DFT (r2SCAN) gives hexagonal Pu2O3 (+3.6% uniaxial strain parallel to [11-20]) (remark: doubtful) a N(E) within ~0.2 eV of EF of 0.821 states/eV per atom and a spin polarization near EF of 100 %.
DFT (r2SCAN) predicts that FeCo3Ni4 (space group Immm) has a N(E) within ~0.2 eV of EF of 0.788 states/eV per atom, a spin polarization near EF of -65.60 % and a largest atomic spin magnetic moment of 2.942 μB.
DFT-PBEsol gives orthorhombic SrCuO2 (-2% uniaxial strain parallel to [010]) a N(E) within ~0.2 eV of EF of 0.731 states/eV per atom and a largest atomic spin magnetic moment of 0.000 μB.
DFT (r2SCAN) predicts that Ni2Ge (space group P4/nmm) has a N(E) within ~0.2 eV of EF of 0.256 states/eV per atom.
DFT (r2SCAN) predicts that Ca2In (space group P-62m) (remark: doubtful) has a N(E) within ~0.2 eV of EF of 0.483 states/eV per atom.
hybrid DFT (HSE06) gives Sr2MgGa3 (space group Cm) a N(E) within ~0.2 eV of EF of 0.333 states/eV per atom.
DFT (LDA) predicts that CdSbP (space group R3m) has a N(E) within ~0.2 eV of EF of 0.367 states/eV per atom and an average Fermi velocity of 8.595 10⁵ m/s.
PBEsol+SOC predicts that Co4Ni3Pt (space group P2/m) has a N(E) within ~0.2 eV of EF of 1.143 states/eV per atom, a largest atomic spin magnetic moment of 1.747 μB and a largest orbital moment magnitude on any atom of 0.073 μB.
DFT (r2SCAN) gives awaruite (Ni3Fe) a N(E) within ~0.2 eV of EF of 0.589 states/eV per atom, an average Fermi velocity of 3.892 10⁵ m/s, a spin polarization near EF of -55.35 %, a Hill shear modulus of 108.1 GPa, a Hill-averaged Young's modulus of 277.1 GPa and a C11 of 301.6 GPa. In the lab, Ni3Fe (Pm-3m) shows a C11 of 246 GPa (298 K).
DFT (r2SCAN) predicts that Y3AuZn2Al3 (space group P-62m) has a N(E) within ~0.2 eV of EF of 0.425 states/eV per atom.
WC predicts that TaC (space group P6_3/mmc) (initially NiAs-type) has a N(E) within ~0.2 eV of EF of 0.403 states/eV per atom and an average Fermi velocity of 4.747 10⁵ m/s.
DFT (LDA) predicts that MnIr4CuGa2 (space group P4/mmm) (remark: not the ground state) has a N(E) within ~0.2 eV of EF of 0.635 states/eV per atom, a spin polarization near EF of 51.24 % and a largest atomic spin magnetic moment of 2.805 μB.
v2-sregTM gives Mo2IrCu2Pt3 (space group Pmm2) a N(E) within ~0.2 eV of EF of 0.883 states/eV per atom.
DFT-PBEsol predicts that ZrIr (space group P4/mmm) has a N(E) within ~0.2 eV of EF of 0.925 states/eV per atom, an average Fermi velocity of 5.039 10⁵ m/s, a Hill shear modulus of 49.83 GPa, a Hill-averaged Young's modulus of 138.5 GPa, a C11 of 251.4 GPa and a C12 of 170.9 GPa.
TM gives TiNb2Ru4Al (space group R-3m) (+2% (0001) biaxial strain) a N(E) within ~0.2 eV of EF of 0.449 states/eV per atom.
BLYP predicts that LaIrCoO6 (space group P312) (at p = 4 GPa) has a N(E) within ~0.2 eV of EF of 0.479 states/eV per atom, a spin polarization near EF of 9.79 % and a largest atomic spin magnetic moment of 1.042 μB.
PBEsol+SOC gives Co4Ni3Cu (space group P2/m) a N(E) within ~0.2 eV of EF of 1.064 states/eV per atom, a largest atomic spin magnetic moment of 1.686 μB and a largest orbital moment magnitude on any atom of 0.078 μB.
rSCAN predicts that Pb4Ge3Sn (space group Amm2) (at p = 1 GPa) has a N(E) within ~0.2 eV of EF of 0.179 states/eV per atom.
SOGGA gives Ta5Mn4Ir (space group P4/mmm) (+2.4% uniaxial strain parallel to [110]) (remark: doubtful: the average over energy may be far from the value at the Fermi level itself, and can even change the other way) a N(E) within ~0.2 eV of EF of 0.751 states/eV per atom.
MS2 predicts that ZrNbGe (space group P4/nmm) has a N(E) within ~0.2 eV of EF of 0.403 states/eV per atom.
DFT (r2SCAN) predicts that Hf3Zr3GeSi2 (space group P-62m) (+1% (11-20) biaxial strain) has a N(E) within ~0.2 eV of EF of 0.508 states/eV per atom, a strain energy of 3.085 meV per atom and a mean in-plane normal stress in the tension-positive convention of 2.366 GPa.
rev-vdW-DF2 predicts that WTa2Se6 (space group P-6m2) has a N(E) within ~0.2 eV of EF of 0.570 states/eV per atom.
hybrid DFT (HSE06) predicts that ZrPtAl (space group P-62m) (-3% uniaxial strain along [1-100], other dimensions held) (remark: doubtful: the average over energy may be far from the value at the Fermi level itself, and can even change the other way) has a N(E) within ~0.2 eV of EF of 0.516 states/eV per atom.
revTPSS gives NbWGe2Si2 (space group C2/m) a N(E) within ~0.2 eV of EF of 0.260 states/eV per atom.